Computed values

Crystal & Space group & Case & Theory & Remark & Result \\
\hline
the reaction SiI2OC(CH3)(CHC(CH3)(O))* → acac* + SiI2* on Co/Si-terminated CoSi(100) & - & acac: acetylacetonate & harmonic transition-state theory on rev-vdW-DF2 & this method missed its lab check on barriers; the barrier may be too low, as DFT didn't follow the whole path & log10 of the backward rate constant in site⁻¹ s⁻¹ at 300 °C and unit coverages 5.1 \\
wurtzite ZnO (11$\bar{2}$0) slab model (space group P63mc, 10 cation layers, no substrate) & - & H$_{2}$O uptake: 1 per 29 Å² per face & PBEsol on r²SCAN+rVV10 geometries & not checked against measurements; sensitive to the arrangement of H & magnitude of the vacuum-level offset between the two faces 0.00 eV \\
silicon oxidation by aqueous Cl$_{2}$ in the cluster approximation (Si-Si bond of Si(SiH$_{3}$)$_{2}$(OH)-SiH$_{3}$) & - & 3 additional explicit water molecules, 1 M etchant, single-step oxidation & ωB97M-V/SMD//B3LYP-D4 & this method missed its lab check & electronic energy of the pre-reaction complex with respect to the separated reactants -41.1 kJ mol⁻¹; electronic energy of the transition state relative to the separated reactants (2 Si-Cl bonds form, Si-Si breaks and Cl-Cl breaks) 8.4 kJ/mol; ΔE$_{elec}$ of the product complex vs. separated reactants -467.8 kJ mol⁻¹ \\
PdTeI & P4$_{2}$/mmc & r²SCAN geometry & PBEsol & without dispersion, so weakly bound layers or chains may lie too far apart & resistivity–mean free path product for transport along a, constant-λ approximation 140 ×10⁻¹⁶ Ω m²; ρ₀λ product along c (constant mean free path approximation) 10.1 ×10⁻¹⁶ Ω m²; ρ·λ (constant-MFP model, with ρ taken as 3/Tr σ) 26.4 ×10⁻¹⁶ Ω m² \\
CNH adsorbed on the Mo/N-terminated (001) surface of β-Mo$_{2}$N & - & - & rev-vdW-DF2 & this method missed its lab check; the program warned about an electronic state & energy of formation from CH$_{4}$(g), NH$_{3}$(g) and H$_{2}$(g) 0.85 eV \\
diamond cubic Si & Fd$\bar{3}$m & C-N pair (C$_{\mathrm{Si}}$–N$_{\mathrm{Si}}$), q = 0, C3v & r²SCAN & - & average N–Si bond length (3 bonds of the defect N, 64-site supercell, single k-point) 1.845 Å; average C–Si bond length (3 bonds of the defect C, 64-site supercell, single k-point) 1.908 Å; total spin magnetic moment 1 Bohr magnetons \\
Mg2Ga5 & I4/mmm & r2SCAN structure & PBEsol + Boltzmann transport with a constant mean free path & not checked against measurements & three-axis average of the transverse orbital MR at a field-mean free path product of 100 T nm 3.8 %; three-axis average of the transverse orbital MR at a field-mean free path product of 1000 T nm 73 %; longitudinal orbital MR (three-axis average, field × mean free path = 100 T nm) 1.6 %; longitudinal orbital MR (three-axis average, field × mean free path = 1000 T nm) 24 % \\
hydroxylated monoclinic HfO2(-111), with 2.3 terminal OH and 2.3 bridging OH per nm² & - & Cl atom (bonded to Si, and to Hf of the surface; Cl-Si 2.14 Å, Cl-surface Hf 2.99 Å) of intact adsorbed SiCl4, coverage 0.76 per nm² & PBEsol ΔSCF on r²SCAN+rVV10 geometries & its lab check passed, but had no case like this; at best metastable, as a reacted form is lower & binding energy E$_{b}$ of the chlorine 2p3/2 level with respect to the vacuum level of the surface without adsorbates (calibrated to one measured line) 204.88 eV \\
a-InGaZnO (In:Ga:Zn = 2:1:1) & - & In atom (bonded to 5 O at 2.06 to 2.19 Å), defect-free, melt-quenched sample 2 & r²SCAN with semicore states & such values missed their lab check, which had only other elements; a learned potential made the glass & ¹¹⁵In NMR quadrupolar coupling parameter C_Q -185 MHz \\
product complex of the gas-phase reaction Si(CH3)2(N(CH3)2)2 + Si(O)(OSiH3)3 → Si(CH2)(CH3)(N(CH3)2)2 + Si(OH)(OSiH3)3 & - & doublet; second reactant: a molecular model of a non-bridging oxygen, which is an Si-O radical; surface modeled: silica & PW6B95-D3(BJ)//ωB97X-D3(BJ) & not checked against measurements & enthalpy relative to the separated reactants at 298 K -130.1 kJ mol⁻¹ \\
wurtzite AlN & P63mc & vacancy of Al, net spin 2 μB at charge -1 and 1 μB at charge -2 & DD-r²SCAN & from an extrapolated curve; such barriers missed their lab check, and real ones can be far lower & classical activation energy for hole capture at charge -2, from the CC diagram 1.91 eV \\
bilayer heterojunction with a MoS$_{2}$ top layer and a polar CuBiP$_{2}$S$_{6}$ bottom layer & - & cells: 2×2 on 1×1, polar layer: strained to match, dipole toward MoS$_{2}$, Cu side at the interface & HSE06 on r²SCAN+rVV10 geometries & not checked against measurements & valence band discontinuity (E$_{v}$ of MoS$_{2}$ minus E$_{v}$ of the polar layer) 0.325 eV; valence band maximum of MoS$_{2}$ relative to the vacuum level below the polar layer -6.532 eV; energy of the MoS$_{2}$ conduction band bottom minus the vacuum energy under the polar layer -4.463 eV \\